Computed values

[r2SCAN meta-GGA] layered hexagonal (held flat) GaN with Sc on 41.7% of the cation sites, clamped to the wurtzite phase's (0001) plane at 0% biaxial strain, one quasi-random Ga28Sc20N48 cell (remark: not checked against measurements): energy relative to the wurtzite film = 266.3 meV per formula unit
[HSE06 (partly with r2SCAN force constants) + T-matrix and Boltzmann transport] 4H-SiC in P63mc, Nb on Si's site, 4H polytype, quasi-cubic (k) Si site, charge +1, no free-carrier scattering, 1e20 defects/cm³, averaged over directions (remark: the same calculation in r2SCAN missed its lab check on dopants that give free carriers; from a small supercell, whose images affect the defect strongly): lattice thermal conductivity at 300 K (with only the defect's mass change) = 206 W/(m K)
[ωB97M-V//ωB97X-D3(BJ)] gas-phase ion-pair formation e⁻ + TaF5(NMe3) → TaF5⁻ + NMe3⁺ + e⁻ (remark: not checked against measurements): thermochemical threshold energy at 0 K = 8.00 eV
[HSE06 hybrid DFT] V_Ge center in the near-interface region of SiO₂-on-Si₀.₇₅Ge₀.₂₅(001) with Si₀.₇₅Ge₀.₂₅ strained in plane to Si, 7.7 Å into the Si0.75Ge0.25 from interface 1, at a site bonded to 1 Ge + 3 Si (remark: one site in one model): net spin moment (charge state -2) = 0.00 μB, shortest distance across the vacancy, Si-Si (charge state -2) = 2.61 Å
[LAK on r2SCAN geometries] amorphous In-Ga-Zn-O (In:Ga:Zn = 1:2:1), O atom (bonded to 2 Ga and 1 Zn; 2.87 Å from the defect) at an O vacancy (charge +2; the missing O was bonded to 2 In and 1 Ga; nearest metals Ga at 2.0 Å, In at 2.0 Å, In at 2.9 Å, In at 3.4 Å and Ga at 3.5 Å) (remark: such values missed their lab check; a learned potential made the glass; includes a lasting rearrangement of the glass): quadrupole coupling C_Q of ¹⁷O = 4.69 MHz
[LDA on r2SCAN geometries] cubic AlSb (aluminium antimonide) in F4̄3m, intrinsic-type stacking fault on the (111) plane, with 10×10²⁰ free electrons per cm³ (remark: not checked against measurements): fault energy = 16.1 mJ/m²
[HSE06 hybrid DFT] α-quartz silicon(IV) oxide, aluminum–boron complex (Al_Si–B_Si), charge -1, spin 1/2, about C1 symmetry, nucleus: Al with 4 O at 1.70 to 1.84 Å, part of the defect, 1.84 Å from the atom with the most spin (remark: HSE06, which gave the structure, may spread the hole too far; the isotropic part lacks core polarization): principal ²⁷Al hyperfine value (smallest in size) = -22.0 MHz, principal ²⁷Al hyperfine value (middle in size) = -25.3 MHz, principal ²⁷Al hyperfine value (largest in size) = -25.5 MHz
[PBE0-D3(BJ)//ωB97X-D3(BJ)] the gas-phase ion-pair formation e⁻ + TiF(NH3) → Ti(NH3)⁺ + F⁻ + e⁻ (remark: not checked against measurements; a ground state's spin is unsure): thermochemical threshold energy at 0 K = 8.11 eV
[ωB97M-V//ωB97X-D3(BJ)] gas-phase dissociation Mo(NtBu)2Br⁻ → Mo(NtBu)Br + NtBu⁻ (remark: not checked against measurements): dissociation energy at 0 K = 5.81 eV
[transition-state theory on rev-vdW-DF2//r2SCAN+rVV10] otherwise unpassivated GaN(101̄0) surface, reaction C2H5* → H* + C2H4(g) (β-hydride elimination; the group's β H atom goes to a surface Ga atom that is two bonds from its site) at two bonded surface atoms (Ga-C2H5 and N-H), 1.32 nm² cell (remark: not checked against measurements; the products lie above the transition state): log10 of the rate constant of crossing the barrier in s⁻¹ (700 °C) = 6.3, log10 of the rate constant of crossing the barrier in s⁻¹ (900 °C) = 7.5, log10 of the rate constant of crossing the barrier in s⁻¹ (1100 °C) = 8.3
[r2SCAN meta-GGA] Si-doped GaN (P63mc, 6.25% of Ga sites substituted, 2.7×10²¹ cm⁻³), periodic array of neutral dopants, at the undoped r2SCAN lattice (remark: not checked against measurements): change from spin-orbit coupling in the Fermi level's depth in the band (undoped host with as many electrons in rigid bands) = -0.001 eV
[PBEsol ΔSCF on r2SCAN+rVV10 geometries] bare Pnma-NiSi(010) (shortest cell edge along b), C atom (in CH3; bonded to 3 H, and to Si of the surface; 1.9 Å above the adsorbate-free surface's top heavy atom) of reacted GaMe3 (split into CH3Ga (on Ni and Si) and 2 × CH3 (on Si)), coverage 0.89 per nm² (remark: its lab check passed, but had no case like this; the thin slab distorts; the surface is metastable, as it has a lower form; other products may be lower): core-level C 1s binding energy (from the Fermi level, calibrated to one measured line) = 283.56 eV
[ωB97X-D3(BJ)] gaseous TiCl3(acac)⁺, doublet, cation of: (acetylacetonato)trichlorotitanium: zero-point energy = 3.164 eV
[CCSD(T)//PBE0-D3(BJ)] gas-phase reaction NbO(NEtMe)3 → NbO(NEtMe)2 + NEtMe (remark: not checked against measurements): bond dissociation enthalpy at 298 K = 354.2 kJ/mol
[LAK on r2SCAN geometries] amorphous In-Ga-Zn oxide (In:Ga:Zn = 1:1:2), H atom (of a hydroxyl; nearest O at 0.981 and 1.88 Å; its O has In at 2.12 Å (which has 5 O), In at 2.17 Å (5 O)) at interstitial H (charge -1; as a hydroxyl; nearest metals In at 2.5 Å, In at 2.6 Å, In at 2.8 Å, Zn at 2.8 Å and Ga at 3.0 Å) (remark: such values missed their lab check, which had only other elements; a learned potential made the glass; metals trap two of the electrons, and in HSE06 such forms are almost never as stable as charge +1; includes a lasting rearrangement of the glass): quadrupole coupling C_Q of ²H = 0.243 MHz, field-gradient asymmetry η = 0.06
[r2SCAN meta-GGA] reduced-density amorphous InGaZnO₄ (ρ = 5.24 g cm⁻³), In atom (bonded to 5 O at 2.05 to 2.17 Å), defect-free, quenched sample 7 (remark: such values missed their lab check, which had only other elements; a learned potential made the glass): quadrupole coupling C_Q of ¹¹⁵In = 203 MHz, field-gradient asymmetry η = 0.37
[r2SCAN meta-GGA] ferroelectric lithium metaniobate in R3c, hydrogen in an interstitial position (Hᵢ): Bader charge of the H atom (defect charge +1) = 0.60 e, Bader charge of the H atom (defect charge -1) = -0.35 e
[r2SCAN meta-GGA] amorphous In-Ga-Zn-O (In:Ga:Zn = 1:3:6), H atom (neighbours Zn at 1.61 Å (which has 3 O), Zn at 1.65 Å (3 O); nearest O at 2.55 and 2.65 Å) at interstitial H (charge -1; as H on metal; nearest metals Zn at 1.6 Å, Zn at 1.6 Å, In at 2.7 Å, Zn at 3.1 Å and Zn at 3.2 Å) (remark: such values missed their lab check, which had only other elements; a learned potential made the glass; usually not the lowest form at this charge; includes a lasting rearrangement of the glass): quadrupole coupling C_Q of ²H = 0.075 MHz, field-gradient asymmetry η = 0.37
[r2SCAN with HSE06 band edges] zinc-blende cadmium(II) sulfide, zirconium dopant on a cadmium site (Zr_Cd), in the growth that favours it most, with chemical potentials relative to the elements of -2.26 eV for Zr and 0 eV for Cd (remark: not checked against measurements): formation energy with Fermi level at valence band top (charge +2) = -2.11 eV, formation energy with Fermi level in mid gap = 0.00 eV
[PBEsol + Boltzmann transport with a constant mean free path] La5Pb3As in P63/mcm, r2SCAN structure (remark: not checked against measurements; its Fermi surface is small, so slight doping could change this greatly): transverse orbital magnetoresistance Δρ/ρ (averaged over three axes, with field times mean free path at 100 T nm) = 7.8 %, transverse orbital magnetoresistance Δρ/ρ (averaged over three axes, with field times mean free path at 1000 T nm) = 200 %, longitudinal orbital magnetoresistance Δρ/ρ (averaged over three axes, with field times mean free path at 100 T nm) = 2.9 %, longitudinal orbital magnetoresistance Δρ/ρ (averaged over three axes, with field times mean free path at 1000 T nm) = 31 %
[PBEsol + Boltzmann transport with electron-phonon scattering] CsCl-type CaPd in Pm-3m (remark: the same calculation in r2SCAN missed its lab check on Hall coefficients for a constant mean free path): ordinary weak-field Hall coefficient at 295 K (negative if electron-like) = -3.04 ×10⁻¹⁰ m³/C, phonon-limited Hall mobility at 295 K = 40 cm²/(V s)
[r2SCAN-D4//PBE0-D3(BJ)] gas-phase reaction Hf(NEtMe)4 → Hf(NHMe)(NEtMe)3 + C2H4 (remark: not checked against measurements): activation enthalpy at 298 K (one step) = 261.9 kJ/mol
[PBEsol ΔSCF on HSE06 geometries] a-Al₂O₃/a-InGa₃Zn₂O₈ stack, Al atom (bonded to 5 O at 1.75 to 2.18 Å; 0.1 Å into the amorphous InGa3Zn2O8 from the interface) in a stack (remark: atoms' shifts narrowly missed their lab check; one small model of the interface; the frozen core made Al's shifts 12% off in test molecules; includes this model's interface dipole): core-level Al 2p binding-energy shift (relative to the mean line inside the amorphous Al2O3) = -0.48 eV, initial-state part of the Al 2p shift (relative to the mean line inside the amorphous Al2O3) = -0.30 eV, final-state (screening) part of the Al 2p shift (relative to the mean line inside the amorphous Al2O3) = -0.18 eV
[HSE06 hybrid DFT] HfZrO4 in Pc, Al on Hf's site, an ordered alloy, in its lowest form at each charge (remark: not checked against measurements): lowest principal value of the elastic dipole (positive if it expands the crystal) (charge -1, Fermi level at the valence band top) = -7.0 eV, middle principal value of the elastic dipole (positive if it expands the crystal) (charge -1, Fermi level at the valence band top) = -5.4 eV, highest principal value of the elastic dipole (positive if it expands the crystal) (charge -1, Fermi level at the valence band top) = 3.2 eV
[LAK on r2SCAN geometries] ZnO (space group P6_3mc) doped with 8.8×10²⁰ cm⁻³ of Sb replacing 2.08% of the Zn atoms, periodic array of neutral dopants, at the undoped r2SCAN lattice, site symmetry 3m, no spin-orbit coupling (remark: not checked against measurements; another form is close in energy, and other methods may prefer it): shift of the valence band edge on doping (aligned at the host's cores) = 0.025 eV, spectral weight kept by the valence band edge = 84 %, share of the valence band edge on Sb = 0.0 %, shift of the conduction band edge on doping (aligned at the host's cores) = 0.314 eV, spectral weight kept by the conduction band edge = 75 %, share of the conduction band edge on Sb = 8.5 %
[ωB97M(2)//PBE0-D3(BJ)] the gas-phase reaction GaH2(iPr) → GaH3 + propene (remark: the same calculation in ωB97M-V missed its lab check): activation enthalpy at 298 K (one step) = 134.5 kJ/mol
[r2SCAN + a wind-force scattering model] cubic Ag (metallic silver) in Fm3̄m, hop of a single Zn impurity into an adjacent Ag vacancy, 2.9 Å jump with fractional vector 0, 0.5, 0.5 (remark: this method missed its lab check): electron-wind coefficient K, the wind's effective charge times the resistivity (negative if pushed along the electron flow) (current along the jump) = -178 μΩ cm
[HSE06 hybrid DFT] vacant O site near the boundary between HfO₂/SiO₂ and a Si₀.₇₅Ge₀.₂₅(001) layer constrained to the in-plane Si lattice constant, 0.1 Å into the amorphous SiO2 from interface 1, the upper (001) face of Si0.75Ge0.25 against SiO2 (remark: one site in one model; shallow levels aren't counted): stable charge across the gap of Si0.75Ge0.25 = 0.00 e
[r2SCAN+rVV10] 1,2,4-triazole adsorbed on diamond(100)-(2×1), with one H on each dimer atom, coverage 0.99 per nm², intact: deformation energy of the surface = 0.00 eV, deformation energy of the adsorbate = 0.00 eV, interaction energy of the deformed adsorbate and surface = -0.33 eV, nonlocal dispersion term of the adsorption energy = -0.24 eV
[RPBE] interstitial S at the asymmetric 52.2° grain boundary (3 -4 0)/(2 -11 10) (Σ75) in fcc Cu, site ranked 2 of 62 from the most stable by a learned potential, 1.04 solute atoms per nm² (remark: not checked against measurements): segregation energy from its most stable site in bulk Cu (negative if bound) = -0.93 eV
[scalar-relativistic PBE0] Ca + Sc system (two neutral atoms in free space), lowest electronic state found, relative to the separate atoms (remark: not checked against measurements): interaction energy (1.1 Å apart) = 58.29 eV, interaction energy (1.2 Å apart) = 39.89 eV, interaction energy (1.3 Å apart) = 27.45 eV, interaction energy (1.4 Å apart) = 18.86 eV, interaction energy (1.5 Å apart) = 12.94 eV, interaction energy (1.6 Å apart) = 8.911 eV
[PBEsol molecular dynamics] clean (1̄11) surface of monoclinic HfO₂, one impact of a neutral 5 eV O atom, incident along the normal, aimed at a point 0.1 Å from the highest Hf atom, on a line that passes 1.69 Å from O at the top and 0.10 Å from Hf 0.9 Å below the top, slab at 0 K (remark: not checked against measurements; one trajectory, not a mean): greatest depth of the O (below the host's highest atom, negative above it) = -0.59 Å, greatest recoil energy of any of the slab's atoms = 1.73 eV